Si(100)-(2×1):H, one H per surface dimer atom, reaction Si-H* + MoOCl4 → Si-MoOCl3* + HCl (ligand exchange on a hydrogen-ended surface), surface supercell of 1.18 nm² by r2SCAN+rVV10 (remark: a more strongly bound state lies off this path) => ZPE shift of the forward reaction barrier, from the adsorbed state -0.07 eV, ZPE contribution to the adsorption energy of the precursor state before reaction 0.00 eV
otherwise clean 1 ML Ge/Si(001)-(2×1), reaction C(CH3)3* → H* + CH2C(CH3)2(g) (β-hydride elimination; the group's β H atom goes to a surface Ge atom that is two bonds from its site) at the two atoms of one dimer (Ge-C(CH3)3 and Ge-H), surface supercell of 2.36 nm² by r2SCAN+rVV10 => change in activation barrier due to zero-point energy -0.18 eV
α-cristobalite SiO2(101) with a single-silanol density of 4.9 × 10^14 cm⁻², etch step (*O)3SiF + CH2F2(g) → (*O)2SiF2 + *OCH2F (CH2F2 breaking the Si-O back bond), cell area 1.63 nm² by r2SCAN+rVV10 => difference in zero-point energy between the transition state and the adsorbed state (TS minus adsorbed) -0.06 eV, zero-point vibrational energy correction to the TS energy, with separated reactants as the zero of energy -0.03 eV, zero-point energy contribution to the adsorption energy prior to reaction 0.03 eV, reaction ZPE change, ΔZPE_rxn (product minus separated reactants) 0.06 eV
hydroxylated α-Al2O3(0001), with 15.3 bridging OH per nm², reaction O-H* + O-SiH2Cl* → (O)2SiH2* + HCl (later ligand exchange; following O-H* + SiH2Cl2 → O-SiH2Cl* + HCl; the grafted Si is bonded to one O of the surface), 1.37 nm² cell by r2SCAN+rVV10 => change in activation barrier due to zero-point energy -0.03 eV, ΔZPE of reaction (to separated products) -0.15 eV